Calculated properties

compound & space group & system & theory & remark & result \\
\hline
B-Nb2O5 & C2/c & P on O's site, on the 4e site with 2 Nb neighbours at a mean 1.93 Å, with the pure elements as reservoirs & r2SCAN with HSE06 band edges & a lower state may be missing; an unsure finite-size correction; not checked against measurements & formation energy with Fermi level in mid gap -2.13 eV; most stable charge with Fermi level in mid gap 7 e \\
PbZrO3 & Pbam & Mg on Pb's site, on the 4g site with 4 O neighbours at a mean 2.50 Å, with the pure elements as reservoirs & r2SCAN with HSE06 band edges & not checked against measurements & formation energy with Fermi level in mid gap -2.12 eV; most stable charge with Fermi level in mid gap 0.00 e \\
anosovite-type Ta$_{3}$N$_{5}$ & - & Si at the Ta position, site 8f (6 N, ⟨d⟩ = 2.09 Å), chemical potentials of the pure elements & rev-vdW-DF2 with HSE06 band edges & not checked against measurements & formation energy with Fermi level in mid gap 2.54 eV; most stable charge with Fermi level in mid gap -1 e \\
zinc blende GaAs & F-43m, #216 & K at the Ga position, μ$_{i}$ = μ$_{i}$(pure element) for every species & HSE06 & not checked against measurements & formation energy with Fermi level in mid gap 3.67 eV; most stable charge with Fermi level in mid gap -1 e; formation energy with Fermi level at valence band top (charge -1) 4.35 eV; formation energy with Fermi level at valence band top (charge -2) 5.08 eV \\
sinoite (Si$_{2}$ON$_{2}$) & - & Bi at the Si position, μ$_{i}$ = μ$_{i}$(pure element) for every species & rev-vdW-DF2 with HSE06 band edges & not converged with the cell's size; not checked against measurements & formation energy with Fermi level in mid gap 6.85 eV; most stable charge with Fermi level in mid gap -1 e \\
4H-SiC & - & Fe at the Si position, 2b site, 4 C neighbours, mean distance 1.89 Å, μ$_{i}$ = μ$_{i}$(elemental phase) & rev-vdW-DF2 with HSE06 band edges & not checked against measurements & formation energy with Fermi level in mid gap 3.41 eV; most stable charge with Fermi level in mid gap 0.00 e \\
Y$_{3}$Al$_{5}$O$_{12}$ garnet & - & Mg interstitial, μ$_{i}$ = μ$_{i}$(pure element) for every species & HSE06 & a lower state may be missing; not checked against measurements & formation energy with Fermi level in mid gap 0.82 eV; most stable charge with Fermi level in mid gap 2 e; formation energy with Fermi level at valence band top (charge +2) -5.47 eV; formation energy with Fermi level at valence band top (charge +1) 0.17 eV \\
beta-MoSi2 & P6222 & interstitial C, with the pure elements as reservoirs & r2SCAN with HSE06 band edges & an unsure finite-size correction; a lower state may be missing; not checked against measurements & formation energy with Fermi level in mid gap 4.89 eV; most stable charge with Fermi level in mid gap -2 e \\